Relaxed structures from a DFT study of the etch step (*NH)(*O)2SiF + H2O(g) → (*O)2SiF(OH)···*NH2 (H2O adding across the Si-N back bond; NH in place of one of the site's O neighbours) on α-cristobalite SiO2(101) with 4.9 single silanols per nm²

They can include metastable forms and reference structures, such as a clean host or a free molecule. Learned potentials proposed many of the starting structures, and made any amorphous part.

A slab (FH18NO63Si32), relaxed in r2SCAN+rVV10 with the first 40 atoms held:
115
Lattice="12.8567 0 0 -2.0524 12.6918 0 0 0 22.5" pbc="T T F"
H 7.08 2.814 6
H 3.353 5.987 6
H -0.375 9.16 6
H 8.755 12.333 6
H 1.73 0.184 6.474
H 10.859 3.357 6.474
H 7.132 6.53 6.474
H 3.405 9.703 6.474
O 5.86 1.102 7.332
O 2.133 4.275 7.332
O 11.262 7.448 7.332
O 7.535 10.621 7.332
Si 6.589 2.542 7.355
Si 2.862 5.715 7.355
Si -0.866 8.888 7.355
Si 8.264 12.061 7.355
Si 2.254 0.295 7.843
O 9.267 0.518 7.774
Si 11.383 3.467 7.843
O 5.539 3.691 7.774
Si 7.656 6.64 7.843
O 1.812 6.864 7.774
Si 3.929 9.813 7.843
O 10.941 10.037 7.774
O 0 2.816 7.898
O 9.129 5.989 7.898
O 5.402 9.162 7.898
O 1.675 12.335 7.898
Si 5.232 0.017 8.345
O 2.383 1.84 8.29
Si 1.505 3.19 8.345
O 11.512 5.013 8.29
Si 10.634 6.363 8.345
O 7.785 8.186 8.29
Si 6.907 9.536 8.345
O 4.058 11.358 8.29
O 7.806 2.577 8.414
O 4.078 5.75 8.414
O 0.351 8.923 8.414
O 9.481 12.096 8.414
Si 9.104 1.718 8.853
O 10.408 2.672 8.864
Si 5.378 4.892 8.855
O 6.678 5.85 8.863
Si 1.648 8.064 8.85
O 2.954 9.017 8.866
Si 10.778 11.238 8.852
O -0.774 12.19 8.863
O 5.255 0.628 9.837
O 1.562 3.866 9.807
O 10.677 7.028 9.811
O 6.899 10.162 9.836
O 1.431 7.482 10.342
O 10.553 10.674 10.347
O 8.917 1.141 10.356
O 5.204 4.314 10.356
O 0.225 2.14 11.209
O 9.174 5.403 11.197
Si 10 6.792 11.249
Si 4.581 0.377 11.278
Si 0.929 3.594 11.258
O 5.49 8.513 11.321
Si 6.268 9.934 11.3
O 1.726 11.666 11.265
O 3.582 1.604 11.602
O -0.138 4.754 11.606
O 9.008 8.013 11.594
O 5.247 11.139 11.656
Si 9.489 1.414 11.849
Si 5.702 4.505 11.888
Si 1.924 7.668 11.871
Si 11.084 10.852 11.868
O -0.321 10.176 12.023
O 10.971 0.806 12.051
O 7.186 3.912 12.113
O 3.396 7.033 12.061
O 9.633 3 12.15
Si 12.519 1.121 12.34
Si 8.728 4.326 12.327
O 5.789 6.072 12.28
O 2.06 9.224 12.276
O -1.595 12.411 12.258
O 5.743 0.393 12.407
O 2.095 3.646 12.379
O 11.158 6.756 12.377
Si 4.921 7.428 12.385
O 7.445 9.971 12.405
Si 1.202 10.596 12.376
Si 3.38 2.732 12.748
Si -0.385 5.886 12.741
O 4.679 3.692 12.844
O 0.889 6.877 12.833
Si 8.767 9.11 12.762
Si 5.061 12.31 12.754
N 8.441 0.643 12.942
O 10.033 10.113 12.852
O -0.141 1.813 13.805
O 8.96 4.979 13.804
O 1.376 11.261 13.837
H 8.753 0.701 13.904
O 4.988 8.05 13.893
H 9.873 4.961 14.125
H 0.758 1.773 14.163
O 3.002 2.008 14.158
O -0.754 5.165 14.155
O 8.432 8.374 14.171
F 4.867 11.65 14.193
H 3.36 1.126 14.312
H -0.383 4.289 14.312
H 8.78 7.487 14.31
H 5.867 8.194 14.265
H 1.914 10.718 14.469
H 3.471 9.114 14.853
O 3.042 9.814 15.367
H 3.742 10.47 15.456

A slab (FH18NO63Si32), relaxed in r2SCAN+rVV10 with the first 40 atoms held:
115
Lattice="12.8567 0 0 -2.0524 12.6918 0 0 0 22.5" pbc="T T F"
H 7.08 2.814 6
H 3.353 5.987 6
H -0.375 9.16 6
H 8.755 12.333 6
H 1.73 0.184 6.474
H 10.859 3.357 6.474
H 7.132 6.53 6.474
H 3.405 9.703 6.474
O 5.86 1.102 7.332
O 2.133 4.275 7.332
O 11.262 7.448 7.332
O 7.535 10.621 7.332
Si 6.589 2.542 7.355
Si 2.862 5.715 7.355
Si -0.866 8.888 7.355
Si 8.264 12.061 7.355
Si 2.254 0.295 7.843
O 9.267 0.518 7.774
Si 11.383 3.467 7.843
O 5.539 3.691 7.774
Si 7.656 6.64 7.843
O 1.812 6.864 7.774
Si 3.929 9.813 7.843
O 10.941 10.037 7.774
O 0 2.816 7.898
O 9.129 5.989 7.898
O 5.402 9.162 7.898
O 1.675 12.335 7.898
Si 5.232 0.017 8.345
O 2.383 1.84 8.29
Si 1.505 3.19 8.345
O 11.512 5.013 8.29
Si 10.634 6.363 8.345
O 7.785 8.186 8.29
Si 6.907 9.536 8.345
O 4.058 11.358 8.29
O 7.806 2.577 8.414
O 4.078 5.75 8.414
O 0.351 8.923 8.414
O 9.481 12.096 8.414
Si 1.649 8.062 8.849
Si 10.777 11.238 8.847
Si 9.107 1.718 8.856
O 10.408 2.674 8.864
Si 5.378 4.891 8.855
O 6.678 5.849 8.861
O 2.949 9.023 8.866
O -0.771 12.187 8.866
O 5.208 0.62 9.845
O 1.558 3.887 9.793
O 10.687 7.034 9.808
O 6.908 10.176 9.83
O 1.451 7.458 10.333
O 10.542 10.664 10.337
O 8.945 1.145 10.366
O 5.215 4.301 10.351
O 0.297 2.136 11.222
O 9.213 5.392 11.193
Si 10.022 6.79 11.249
Si 4.611 0.443 11.333
Si 0.952 3.614 11.254
O 5.499 8.527 11.301
Si 6.281 9.941 11.297
O 1.769 11.724 11.445
O -0.147 4.746 11.606
O 9.02 8.002 11.597
O 3.622 1.661 11.691
O 5.26 11.143 11.663
Si 11.093 10.837 11.846
Si 9.543 1.407 11.856
Si 5.741 4.523 11.871
Si 1.967 7.635 11.856
O 3.441 7.017 12.048
O -0.312 10.135 11.966
O 11.035 0.82 12.054
O 7.217 3.903 12.085
O 9.664 2.994 12.159
O 5.861 6.095 12.215
O 2.078 9.202 12.24
O -1.55 12.388 12.237
Si 12.589 1.114 12.348
O 2.13 3.731 12.347
Si 8.755 4.317 12.32
O 5.842 0.48 12.382
O 11.185 6.769 12.374
Si 4.967 7.431 12.378
O 7.468 9.973 12.395
Si 1.196 10.541 12.374
Si -0.366 5.887 12.737
Si 3.398 2.831 12.805
O 0.923 6.861 12.824
Si 8.783 9.105 12.759
O 10.057 10.103 12.849
Si 5.108 12.323 12.755
O 4.72 3.763 12.866
N 8.529 0.598 12.957
O -0.048 1.775 13.819
O 8.971 4.98 13.796
H 8.925 0.534 13.887
O 5.049 8.021 13.882
O 1.273 11.075 13.922
H 0.869 1.801 14.141
H 9.879 4.953 14.13
O 2.959 2.23 14.233
O -0.736 5.193 14.164
H 5.92 8.207 14.247
O 8.466 8.377 14.176
F 4.831 11.687 14.189
H 8.752 7.463 14.283
H -0.302 4.36 14.378
H 1.071 10.422 14.599
H 3.571 1.619 14.722
H 2.151 12.348 14.862
O 4.454 0.417 15.415
H 5.415 0.433 15.39

A slab (FH18NO63Si32), relaxed in r2SCAN+rVV10 with the first 40 atoms held:
115
Lattice="12.8567 0 0 -2.0524 12.6918 0 0 0 22.5" pbc="T T F"
H 7.08 2.814 6
H 3.353 5.987 6
H -0.375 9.16 6
H 8.755 12.333 6
H 1.73 0.184 6.474
H 10.859 3.357 6.474
H 7.132 6.53 6.474
H 3.405 9.703 6.474
O 5.86 1.102 7.332
O 2.133 4.275 7.332
O 11.262 7.448 7.332
O 7.535 10.621 7.332
Si 6.589 2.542 7.355
Si 2.862 5.715 7.355
Si -0.866 8.888 7.355
Si 8.264 12.061 7.355
Si 2.254 0.295 7.843
O 9.267 0.518 7.774
Si 11.383 3.467 7.843
O 5.539 3.691 7.774
Si 7.656 6.64 7.843
O 1.812 6.864 7.774
Si 3.929 9.813 7.843
O 10.941 10.037 7.774
O 0 2.816 7.898
O 9.129 5.989 7.898
O 5.402 9.162 7.898
O 1.675 12.335 7.898
Si 5.232 0.017 8.345
O 2.383 1.84 8.29
Si 1.505 3.19 8.345
O 11.512 5.013 8.29
Si 10.634 6.363 8.345
O 7.785 8.186 8.29
Si 6.907 9.536 8.345
O 4.058 11.358 8.29
O 7.806 2.577 8.414
O 4.078 5.75 8.414
O 0.351 8.923 8.414
O 9.481 12.096 8.414
Si 10.774 11.236 8.848
Si 9.106 1.718 8.852
O 10.408 2.673 8.865
Si 5.378 4.892 8.852
O 6.679 5.849 8.862
Si 1.649 8.063 8.856
O 2.951 9.022 8.863
O -0.773 12.186 8.866
O 5.226 0.614 9.848
O 1.567 3.869 9.805
O 10.686 7.033 9.809
O 6.908 10.177 9.829
O 5.216 4.294 10.346
O 10.506 10.664 10.331
O 8.931 1.144 10.36
O 1.467 7.48 10.352
O 0.273 2.124 11.216
O 9.209 5.388 11.187
Si 10.02 6.785 11.248
Si 4.594 0.401 11.315
Si 0.947 3.593 11.26
O 5.494 8.524 11.292
Si 6.281 9.933 11.292
O 1.767 11.682 11.399
O -0.138 4.736 11.611
O 9.013 7.992 11.599
O 3.611 1.63 11.667
O 5.262 11.141 11.661
Si 9.532 1.408 11.845
Si 11.082 10.818 11.834
Si 5.738 4.518 11.865
Si 1.958 7.668 11.887
O -0.33 10.111 11.898
O 11.013 0.801 12.039
O 7.215 3.903 12.092
O 3.434 7.05 12.097
O 9.664 2.992 12.155
O 5.843 6.087 12.212
O -1.567 12.373 12.227
Si 12.567 1.091 12.333
Si 8.755 4.317 12.318
O 2.056 9.226 12.291
O 5.798 0.439 12.408
O 2.112 3.671 12.378
O 11.18 6.756 12.374
Si 4.971 7.438 12.386
O 7.461 9.967 12.395
Si 1.142 10.557 12.397
Si -0.365 5.881 12.738
Si 5.101 12.324 12.739
Si 3.409 2.793 12.784
O 4.717 3.739 12.848
O 0.918 6.856 12.83
Si 8.775 9.098 12.758
O 10.049 10.091 12.849
N 8.502 0.619 12.948
O -0.086 1.755 13.809
O 8.98 4.974 13.795
H 8.858 0.616 13.896
O 5.128 8.034 13.883
O 0.995 11.085 13.907
H 9.896 4.966 14.11
H 0.817 1.724 14.158
O 3.035 2.157 14.228
O -0.742 5.171 14.158
H 6.024 8.175 14.209
O 8.434 8.368 14.171
F 4.842 11.695 14.196
H -0.343 4.311 14.332
H 8.768 7.474 14.3
H 1.615 11.678 14.36
H 3.66 1.542 14.646
H 3.473 12.523 15.109
O 4.639 0.129 15.365
H 2.488 12.596 16.295

A slab (FH18NO63Si32), relaxed in r2SCAN+rVV10 with the first 40 atoms held:
115
Lattice="12.8567 0 0 -2.0524 12.6918 0 0 0 22.5" pbc="T T F"
H 7.08 2.814 6
H 3.353 5.987 6
H -0.375 9.16 6
H 8.755 12.333 6
H 1.73 0.184 6.474
H 10.859 3.357 6.474
H 7.132 6.53 6.474
H 3.405 9.703 6.474
O 5.86 1.102 7.332
O 2.133 4.275 7.332
O 11.262 7.448 7.332
O 7.535 10.621 7.332
Si 6.589 2.542 7.355
Si 2.862 5.715 7.355
Si -0.866 8.888 7.355
Si 8.264 12.061 7.355
Si 2.254 0.295 7.843
O 9.267 0.518 7.774
Si 11.383 3.467 7.843
O 5.539 3.691 7.774
Si 7.656 6.64 7.843
O 1.812 6.864 7.774
Si 3.929 9.813 7.843
O 10.941 10.037 7.774
O 0 2.816 7.898
O 9.129 5.989 7.898
O 5.402 9.162 7.898
O 1.675 12.335 7.898
Si 5.232 0.017 8.345
O 2.383 1.84 8.29
Si 1.505 3.19 8.345
O 11.512 5.013 8.29
Si 10.634 6.363 8.345
O 7.785 8.186 8.29
Si 6.907 9.536 8.345
O 4.058 11.358 8.29
O 7.806 2.577 8.414
O 4.078 5.75 8.414
O 0.351 8.923 8.414
O 9.481 12.096 8.414
Si 5.379 4.894 8.847
Si 10.779 11.238 8.849
Si 9.103 1.715 8.857
O 10.406 2.671 8.864
O 6.679 5.85 8.863
Si 1.649 8.065 8.85
O 2.953 9.02 8.864
O -0.774 12.192 8.863
O 5.235 0.641 9.836
O 1.56 3.864 9.808
O 10.643 7.013 9.822
O 6.931 10.17 9.827
O 5.204 4.306 10.341
O 1.444 7.487 10.343
O 10.578 10.66 10.34
O 8.914 1.127 10.359
O 0.169 2.177 11.212
Si 4.582 0.408 11.29
Si 0.911 3.612 11.257
O 9.19 5.421 11.303
Si 10.007 6.818 11.29
O 5.474 8.54 11.288
Si 6.285 9.941 11.281
O 1.767 11.676 11.307
O 3.59 1.628 11.647
O -0.127 4.795 11.6
O 9.022 8.045 11.636
O 5.256 11.155 11.594
Si 9.489 1.387 11.855
Si 5.724 4.517 11.857
Si 1.962 7.671 11.866
Si -1.749 10.871 11.856
O 3.434 7.03 12.04
O -0.303 10.18 12.04
O 10.969 0.773 12.061
O 9.63 2.974 12.138
O 7.185 3.87 12.09
O 5.839 6.083 12.231
O -1.557 12.439 12.198
Si 12.517 1.12 12.332
O 2.104 9.235 12.259
O 5.769 0.42 12.402
O 2.072 3.637 12.383
Si 8.724 4.292 12.366
O 11.199 6.803 12.381
Si 4.965 7.431 12.358
O 7.438 9.969 12.406
Si 1.218 10.586 12.383
Si -0.357 5.92 12.749
Si 5.063 12.281 12.732
Si 3.384 2.783 12.776
O 4.695 3.737 12.831
O 0.932 6.895 12.839
Si 8.793 9.162 12.797
O 10.044 10.18 12.85
N 8.444 0.606 12.963
O -0.136 1.775 13.811
H 8.815 0.579 13.906
O 8.845 4.823 13.892
O 5.219 7.966 13.874
O 1.277 11.187 13.886
H 4.857 8.818 14.132
F 4.787 11.513 14.104
H 0.734 1.661 14.213
H 6.095 2.127 14.197
O 3.093 2.152 14.237
H 9.723 5.059 14.215
O -0.71 5.202 14.164
H -0.33 4.333 14.328
O 8.646 8.509 14.266
H 2.121 11.452 14.26
H 7.829 8.037 14.453
H 3.899 1.905 14.729
O 5.761 1.813 15.048
H 6.05 2.482 15.677

A slab (FH18NO63Si32), relaxed in r2SCAN+rVV10 with the first 40 atoms held:
115
Lattice="12.8567 0 0 -2.0524 12.6918 0 0 0 22.5" pbc="T T F"
H 7.08 2.814 6
H 3.353 5.987 6
H -0.375 9.16 6
H 8.755 12.333 6
H 1.73 0.184 6.474
H 10.859 3.357 6.474
H 7.132 6.53 6.474
H 3.405 9.703 6.474
O 5.86 1.102 7.332
O 2.133 4.275 7.332
O 11.262 7.448 7.332
O 7.535 10.621 7.332
Si 6.589 2.542 7.355
Si 2.862 5.715 7.355
Si -0.866 8.888 7.355
Si 8.264 12.061 7.355
Si 2.254 0.295 7.843
O 9.267 0.518 7.774
Si 11.383 3.467 7.843
O 5.539 3.691 7.774
Si 7.656 6.64 7.843
O 1.812 6.864 7.774
Si 3.929 9.813 7.843
O 10.941 10.037 7.774
O 0 2.816 7.898
O 9.129 5.989 7.898
O 5.402 9.162 7.898
O 1.675 12.335 7.898
Si 5.232 0.017 8.345
O 2.383 1.84 8.29
Si 1.505 3.19 8.345
O 11.512 5.013 8.29
Si 10.634 6.363 8.345
O 7.785 8.186 8.29
Si 6.907 9.536 8.345
O 4.058 11.358 8.29
O 7.806 2.577 8.414
O 4.078 5.75 8.414
O 0.351 8.923 8.414
O 9.481 12.096 8.414
Si 9.108 1.722 8.833
O 10.407 2.676 8.862
Si 5.378 4.895 8.852
O 6.68 5.848 8.862
Si 1.643 8.063 8.85
O 2.952 9.012 8.866
Si 10.776 11.238 8.851
O -0.773 12.189 8.864
O 1.537 3.825 9.822
O 10.686 7.022 9.812
O 6.941 10.141 9.846
O 5.292 0.607 9.855
O 8.936 1.126 10.327
O 1.378 7.476 10.33
O 5.197 4.328 10.356
O 10.532 10.696 10.35
O 0.048 2.158 11.214
O 9.087 5.511 11.22
O 1.799 11.614 11.248
Si 4.63 0.341 11.307
Si 0.863 3.56 11.255
Si 10.01 6.841 11.258
O 5.419 8.624 11.342
Si 6.332 9.971 11.332
O 3.61 1.565 11.605
O -0.165 4.75 11.594
O 9.08 8.099 11.594
O 5.544 11.329 11.698
Si 9.443 1.507 11.8
Si 5.659 4.547 11.893
O 3.385 7.024 11.949
Si 1.898 7.635 11.853
Si 11.062 10.905 11.865
O 9.619 3.097 11.997
O -0.336 10.25 11.995
O 7.144 3.924 12.133
O 10.83 0.805 12.214
O -1.667 12.471 12.246
Si 8.689 4.39 12.308
O 5.763 6.116 12.276
O 1.985 9.181 12.294
Si 12.41 1.146 12.383
O 2.032 3.548 12.372
O 11.164 6.742 12.381
Si 4.882 7.476 12.362
Si 1.195 10.585 12.352
O 5.716 0.343 12.513
O 7.465 9.878 12.476
Si 3.363 2.7 12.735
H 7.455 1.764 12.846
O 4.623 3.718 12.823
Si -0.393 5.861 12.75
O 0.903 6.82 12.836
Si 8.843 9.124 12.828
N 8.156 1.02 12.901
O 10.052 10.189 12.89
Si 4.903 12.058 13.008
F 3.914 10.741 13.44
O -0.201 1.85 13.833
O 8.896 4.902 13.828
O 1.258 11.275 13.83
H 8.512 1.055 13.857
O 4.987 8.025 13.886
H 4.597 8.901 14.001
H 9.796 5.097 14.124
H 0.704 1.806 14.172
O 3.027 1.983 14.16
O -0.76 5.132 14.157
H 2.131 11.167 14.223
H 3.301 1.064 14.256
H -0.449 4.229 14.286
O 8.788 8.397 14.267
H 8.064 7.792 14.445
O 5.528 12.081 14.546
H 5.208 11.371 15.107

A slab (FH18NO63Si32), relaxed in r2SCAN+rVV10 with the first 40 atoms held:
115
Lattice="12.8567 0 0 -2.0524 12.6918 0 0 0 22.5" pbc="T T F"
H 7.08 2.814 6
H 3.353 5.987 6
H -0.375 9.16 6
H 8.755 12.333 6
H 1.73 0.184 6.474
H 10.859 3.357 6.474
H 7.132 6.53 6.474
H 3.405 9.703 6.474
O 5.86 1.102 7.332
O 2.133 4.275 7.332
O 11.262 7.448 7.332
O 7.535 10.621 7.332
Si 6.589 2.542 7.355
Si 2.862 5.715 7.355
Si -0.866 8.888 7.355
Si 8.264 12.061 7.355
Si 2.254 0.295 7.843
O 9.267 0.518 7.774
Si 11.383 3.467 7.843
O 5.539 3.691 7.774
Si 7.656 6.64 7.843
O 1.812 6.864 7.774
Si 3.929 9.813 7.843
O 10.941 10.037 7.774
O 0 2.816 7.898
O 9.129 5.989 7.898
O 5.402 9.162 7.898
O 1.675 12.335 7.898
Si 5.232 0.017 8.345
O 2.383 1.84 8.29
Si 1.505 3.19 8.345
O 11.512 5.013 8.29
Si 10.634 6.363 8.345
O 7.785 8.186 8.29
Si 6.907 9.536 8.345
O 4.058 11.358 8.29
O 7.806 2.577 8.414
O 4.078 5.75 8.414
O 0.351 8.923 8.414
O 9.481 12.096 8.414
Si 9.107 1.723 8.836
Si 5.379 4.892 8.849
O 10.408 2.676 8.862
O 6.679 5.849 8.86
Si 1.649 8.062 8.858
O 2.951 9.019 8.862
Si 10.774 11.237 8.854
O -0.775 12.187 8.864
O 5.269 0.632 9.842
O 1.521 3.829 9.822
O 10.695 7.034 9.806
O 6.922 10.156 9.836
O 8.929 1.149 10.339
O 5.213 4.29 10.339
O 1.465 7.465 10.349
O 10.505 10.7 10.352
O 0.027 2.196 11.249
O 9.058 5.531 11.181
Si 9.977 6.863 11.228
Si 4.593 0.426 11.295
Si 0.837 3.602 11.258
Si 6.29 10.039 11.318
O 1.734 11.716 11.277
O 5.392 8.686 11.381
O 9.035 8.12 11.538
O 3.586 1.668 11.569
O -0.19 4.806 11.57
O 5.5 11.402 11.643
Si 9.414 1.535 11.82
Si 5.655 4.58 11.87
Si 1.901 7.696 11.896
Si 11.019 10.914 11.873
O 9.598 3.128 12.008
O -0.372 10.29 12.003
O 5.768 6.162 12.14
O 10.803 0.846 12.244
O 7.135 3.971 12.182
O 3.383 7.129 12.176
Si 8.683 4.431 12.301
O 1.932 9.254 12.26
O -1.729 12.48 12.257
Si 12.384 1.174 12.409
O 2 3.625 12.382
O 11.108 6.782 12.382
Si 4.927 7.526 12.422
O 7.451 9.982 12.441
Si 1.153 10.655 12.363
O 5.701 0.469 12.478
Si 3.341 2.779 12.722
Si -0.427 5.914 12.727
O 4.597 3.802 12.822
O 0.854 6.884 12.835
Si 8.773 9.137 12.77
N 8.147 1.039 12.935
O 10.022 10.155 12.894
H 7.465 1.8 12.957
Si 4.826 12.095 12.961
F 3.769 10.849 13.295
O 8.982 5.007 13.793
H 8.536 0.986 13.877
O -0.207 1.86 13.863
O 1.185 11.312 13.857
O 5.166 8 13.952
O 3.01 2.042 14.139
H 9.912 4.996 14.071
O -0.816 5.172 14.128
O 8.455 8.329 14.144
H 3.318 1.135 14.244
H 0.705 1.821 14.183
H 6.084 8.098 14.233
H -0.415 4.314 14.307
H 8.852 7.462 14.276
H 2.053 11.193 14.26
O 5.455 12.015 14.494
H 5.118 11.259 14.981

A slab (FH18NO63Si32), relaxed in r2SCAN+rVV10 with the first 40 atoms held:
115
Lattice="12.8567 0 0 -2.0524 12.6918 0 0 0 22.5" pbc="T T F"
H 7.08 2.814 6
H 3.353 5.987 6
H -0.375 9.16 6
H 8.755 12.333 6
H 1.73 0.184 6.474
H 10.859 3.357 6.474
H 7.132 6.53 6.474
H 3.405 9.703 6.474
O 5.86 1.102 7.332
O 2.133 4.275 7.332
O 11.262 7.448 7.332
O 7.535 10.621 7.332
Si 6.589 2.542 7.355
Si 2.862 5.715 7.355
Si -0.866 8.888 7.355
Si 8.264 12.061 7.355
Si 2.254 0.295 7.843
O 9.267 0.518 7.774
Si 11.383 3.467 7.843
O 5.539 3.691 7.774
Si 7.656 6.64 7.843
O 1.812 6.864 7.774
Si 3.929 9.813 7.843
O 10.941 10.037 7.774
O 0 2.816 7.898
O 9.129 5.989 7.898
O 5.402 9.162 7.898
O 1.675 12.335 7.898
Si 5.232 0.017 8.345
O 2.383 1.84 8.29
Si 1.505 3.19 8.345
O 11.512 5.013 8.29
Si 10.634 6.363 8.345
O 7.785 8.186 8.29
Si 6.907 9.536 8.345
O 4.058 11.358 8.29
O 7.806 2.577 8.414
O 4.078 5.75 8.414
O 0.351 8.923 8.414
O 9.481 12.096 8.414
Si 9.107 1.724 8.834
Si 1.645 8.063 8.848
O 10.409 2.675 8.865
Si 5.378 4.895 8.85
O 6.681 5.848 8.862
O 2.953 9.014 8.864
Si 10.775 11.235 8.855
O -0.775 12.187 8.864
O 1.501 3.804 9.836
O 10.729 7.016 9.808
O 6.946 10.153 9.841
O 5.296 0.609 9.854
O 8.91 1.158 10.336
O 1.406 7.467 10.325
O 10.522 10.679 10.35
O 5.193 4.336 10.354
O 9.117 5.482 11.185
Si 10.046 6.811 11.241
O 1.774 11.636 11.232
Si 4.626 0.35 11.303
O 0.062 2.15 11.304
Si 0.863 3.561 11.298
O 5.442 8.618 11.327
Si 6.338 9.975 11.324
O 9.09 8.064 11.536
O 3.625 1.584 11.607
O -0.156 4.757 11.653
O 5.548 11.322 11.71
Si 9.43 1.495 11.814
Si 1.926 7.652 11.844
Si 5.675 4.548 11.884
Si 11.054 10.865 11.869
O 3.413 7.04 11.972
O -0.335 10.228 11.982
O 9.618 3.076 12.089
O 7.162 3.918 12.096
O 10.806 0.755 12.175
Si 8.703 4.394 12.299
O 5.797 6.117 12.274
O 2.015 9.206 12.254
Si 1.192 10.59 12.331
O -1.704 12.425 12.267
Si 12.378 1.106 12.424
O 2.06 3.559 12.384
O 11.167 6.727 12.392
Si 4.917 7.477 12.36
O 5.709 0.328 12.511
O 7.484 9.877 12.46
Si 3.388 2.711 12.749
O 4.65 3.731 12.83
Si -0.357 5.892 12.799
O 0.927 6.867 12.833
Si 8.833 9.063 12.775
N 8.142 1.001 12.914
H 7.443 1.747 12.859
O 10.07 10.09 12.893
Si 4.896 12.052 13.015
F 3.913 10.729 13.444
O 9.007 4.937 13.798
O 1.248 11.269 13.815
H 8.503 1.042 13.867
O 12.498 1.73 13.911
O 5.062 8.048 13.878
H 8.849 5.867 14.007
H 4.619 8.9 13.995
O 8.638 8.18 14.133
H 3.259 1.045 14.23
H 0.508 1.991 14.24
O 3.108 1.995 14.181
H 2.12 11.164 14.211
O -0.52 5.264 14.276
H 11.502 4.826 14.467
H 7.774 8.266 14.55
O 5.511 12.068 14.56
H 5.154 11.378 15.123

A slab (FH18NO63Si32), relaxed in r2SCAN+rVV10 with the first 40 atoms held:
115
Lattice="12.8567 0 0 -2.0524 12.6918 0 0 0 22.5" pbc="T T F"
H 7.08 2.814 6
H 3.353 5.987 6
H -0.375 9.16 6
H 8.755 12.333 6
H 1.73 0.184 6.474
H 10.859 3.357 6.474
H 7.132 6.53 6.474
H 3.405 9.703 6.474
O 5.86 1.102 7.332
O 2.133 4.275 7.332
O 11.262 7.448 7.332
O 7.535 10.621 7.332
Si 6.589 2.542 7.355
Si 2.862 5.715 7.355
Si -0.866 8.888 7.355
Si 8.264 12.061 7.355
Si 2.254 0.294 7.843
O 9.266 0.518 7.774
Si 11.383 3.467 7.843
O 5.539 3.691 7.774
Si 7.656 6.64 7.843
O 1.812 6.864 7.774
Si 3.929 9.813 7.843
O 10.942 10.037 7.774
O 0 2.816 7.898
O 9.129 5.989 7.898
O 5.402 9.162 7.898
O 1.675 12.335 7.898
Si 5.232 0.017 8.345
O 2.383 1.84 8.29
Si 1.505 3.19 8.345
O 11.512 5.013 8.29
Si 10.634 6.363 8.345
O 7.785 8.186 8.29
Si 6.907 9.536 8.345
O 4.058 11.358 8.29
O 7.806 2.577 8.414
O 4.078 5.75 8.414
O 0.351 8.923 8.414
O 9.48 12.096 8.414
Si 9.108 1.722 8.833
O 10.407 2.676 8.862
Si 5.378 4.895 8.852
O 6.68 5.848 8.862
Si 1.643 8.063 8.85
O 2.952 9.012 8.866
Si 10.776 11.238 8.851
O -0.774 12.189 8.864
O 1.534 3.827 9.822
O 10.684 7.025 9.811
O 6.942 10.145 9.844
O 5.29 0.607 9.856
O 8.938 1.125 10.327
O 1.382 7.472 10.328
O 10.532 10.691 10.348
O 5.2 4.33 10.356
O 0.05 2.165 11.223
O 9.093 5.514 11.225
Si 4.629 0.348 11.31
Si 0.863 3.568 11.258
Si 10.011 6.847 11.258
O 5.421 8.629 11.34
Si 6.333 9.978 11.33
O 1.79 11.627 11.256
O 3.617 1.579 11.608
O -0.164 4.759 11.599
O 9.077 8.103 11.594
O 5.542 11.335 11.696
Si 9.447 1.507 11.799
Si 1.904 7.638 11.85
Si 5.666 4.552 11.892
Si 11.064 10.902 11.862
O 9.622 3.097 11.992
O 3.391 7.026 11.952
O -0.335 10.245 11.995
O 7.149 3.926 12.134
O 10.833 0.805 12.216
O -1.663 12.469 12.236
Si 8.695 4.39 12.31
O 5.772 6.122 12.271
O 1.993 9.186 12.281
Si 12.415 1.144 12.386
O 2.035 3.562 12.372
O 11.168 6.757 12.379
Si 4.888 7.48 12.36
Si 1.195 10.585 12.353
O 5.716 0.348 12.516
O 7.466 9.889 12.473
Si 3.366 2.715 12.736
H 7.461 1.767 12.846
O 4.628 3.73 12.827
Si -0.391 5.874 12.751
O 0.909 6.828 12.837
Si 8.841 9.129 12.827
N 8.159 1.021 12.901
O 10.055 10.188 12.89
Si 4.904 12.062 13.008
F 3.917 10.742 13.44
O -0.192 1.833 13.841
O 8.905 4.894 13.831
O 1.257 11.256 13.838
H 8.516 1.056 13.856
O 4.999 8.028 13.884
H 4.608 8.903 14
H 9.804 5.093 14.126
H 0.716 1.792 14.173
O 3.021 2.005 14.163
O -0.767 5.157 14.161
H 2.133 11.148 14.228
H 3.343 1.107 14.292
H -0.418 4.274 14.324
O 8.776 8.404 14.266
H 8.026 7.834 14.453
O 5.526 12.085 14.547
H 5.204 11.376 15.107
